SnPbO2 (No. 99) (-1.5% biaxial strain in the (001) plane) was studied in PBE+D3(BJ), where its strain perpendicular to the (001) plane equals 1.624 %.
L12-ordered Fe3Pd (at 3 GPa, started as P4/mmm) was studied in LAK (remark: doubtful: it includes the strain energy of another functional's geometry), where its enthalpy relative to the Pm-3m phase equals 0.02 meV per atom.
An isolated sheet of SiSSe was studied in DFT-PBE, where its calculated VBM–CBM gap equals 0.7 eV.
cubic perovskite CsPbF3 was studied in CHGNet 0.3.0+D3(BJ) (machine-learned potential) (remark: without LO-TO splitting), where its highest Γ-point phonon frequency equals 211 cm^-1.
HfSiO4 (No. 186) was studied in DFT-PBEsol, where its calculated minimum vertical band gap equals 4.897 eV.
Within DFT-PBE, an isolated sheet of TaTe2 is found to have a workfunction of 4.9 eV.
Within PBE+D3(BJ), WMo2VSe8 (No. 187) is found to have a magnetic moment of 0.1 Bohr magnetons per atom.
AuPb4 (No. 68) (started as Aea2) was studied in EAM (force field), where its atomic volume equals 30 Å^3/atom.
Within PBE+D3(BJ), Al3NAs2 (No. 119) is found to have a B_0 of 93 GPa.
Within PET-MAD-S 1.6 (machine-learned potential), wurtzite MgTe (+2.4% biaxial strain in the (11-20) plane) is found to have a strain energy per atom of 6.711 meV per atom and an average in-plane normal stress (+ tensile, − compressive) of 1.323 GPa.
Within MACE-MPA-0 (machine-learned potential), ordered Hf0.25Zr0.75N (No. 123) is found to have a ΔE_f of -1.8 eV per atom.
ZrSi4C3Ge2 (No. 160) (at 9 GPa) was studied in DFT-PBEsol (remark: doubtful: the cells may differ in a second way, such as a distortion that only some of them made, so their differences needn't come from the stated change), where its mean density of states in a window of roughly ±0.2 eV centred on E_F equals 0.364 states/eV per atom.
ordered Ba0.8Sr0.2O (No. 139) was studied in DFT-PBE, where its hole eff. mass (directional harmonic avg.) equals 1.031 m_0.
GeCPb6 (No. 8) was studied in PET-OMat-S (machine-learned potential), where its B_0 equals 31 GPa.
Within GFN1-xTB (tight binding), cubic diamond (C) (+2% biaxial strain in the (001) plane) is found to have a softest optical mode frequency at q = 0 (negative if unstable) of 1277 cm^-1.
In the lab, Mn4N (Pm-3m) shows a density of 6.76 g/cm³ (X-ray). Within DFT-PBEsol, Mn4N (No. 215) (remark: doubtful) is found to have a mass density of 7.671 g/cm^3, an average distance from each atom to its closest neighbor of 1.786 Å, a lattice parameter a of 3.699 Å and an avg. 1NN shell distance (Mn site) of 1.786 Å.